First-principles data

We ran r2SCANh on CsLaTe4 [#125] and found that its formation energy from the elements is -1.27 eV/atom. We ran r2SCAN+rVV10 on MgF2 [#10] and found that its formation energy from the elements is -3.77 eV/atom. When MgF2 (sellaite, P42/mnm) is measured, the formation enthalpy is -1102 kJ/mol (298 K). When TiNbSi4 [#22] is calculated with r2SCAN+rVV10, the formation energy from the elements is -0.56 eV/atom. When SrHf(BO3)2 [#148] is calculated with r²SCAN, the formation energy from the elements is -3.21 eV/atom. We ran HSE06+D3 on TlYSe2 [#164] and found that its formation energy from the elements is -1.55 eV/atom. When ThCd2SiP4 [#121] is calculated with r²SCAN, the formation energy from the elements is -0.52 eV/atom. We ran r²SCAN on Li2YON [#156] and found that its formation energy from the elements is -1.90 eV/atom. When Pt3Sb2 [Ibam] is calculated with r²SCAN, the formation energy from the elements is -0.38 eV/atom. We ran GGA-PBEsol on La4Ni3 [I-43d] and found that its formation energy from the elements is -0.21 eV/atom. We ran r²SCAN on Ti8C3N4 [#1] and found that its formation energy from the elements is -1.53 eV/atom. When La2Ru5Ga2 [#166] is calculated with r²SCAN, the formation energy from the elements is -0.30 eV/atom. When GeSiS3 [#14] is calculated with r²SCAN, the formation energy from the elements is -0.52 eV/atom. When Ba2ZnGa2N4 [P21/c] is calculated with r²SCAN, the formation energy from the elements is -0.53 eV/atom. We ran r2SCAN+rVV10 on pseudocubic CdIn2Se4 and found that its formation energy from the elements is -0.71 eV/atom. When KCo2Ge2 [#139] is calculated with r²SCAN, the formation energy from the elements is 0.01 eV/atom. We ran r²SCAN on La8Pd8Sn4H [#38] and found that its formation energy from the elements is -0.92 eV/atom.